Calculated properties

Boltzmann equation in r²SCAN+rVV10 run on magnesium gallium sulfide (MgGa2S4) [I-4, #82], temperature: 300 finished: average lattice thermal conductivity at 300 K (r2SCAN+rVV10) = 10.17 W/m-K, smallest principal value of the lattice thermal conductivity tensor at 300 K from the Boltzmann transport equation with r²SCAN = 8.76 W/m-K, max-to-min anisotropy ratio of the phonon thermal conductivity at 300 K from r²SCAN BTE calculations = 1.48, ⟨Γ/ω⟩ (phonon BTE, r2SCAN, 300 K) = 0.80 %, off-diagonal fraction κOD/κL at 300 K (BTE, r2SCAN) = 1.00 %
Boltzmann equation in r²SCAN+rVV10 run on Cd2ZnSe2S [Imm2, #44], temperature: 300 finished: average lattice thermal conductivity at 300 K (r2SCAN+rVV10) = 5.73 W/m-K, smallest principal value of the lattice thermal conductivity tensor at 300 K from the Boltzmann transport equation with r²SCAN = 5.28 W/m-K, max-to-min anisotropy ratio of the phonon thermal conductivity at 300 K from r²SCAN BTE calculations = 1.16, ⟨Γ/ω⟩ (phonon BTE, r2SCAN, 300 K) = 2.34 %, off-diagonal fraction κOD/κL at 300 K (BTE, r2SCAN) = 1.64 %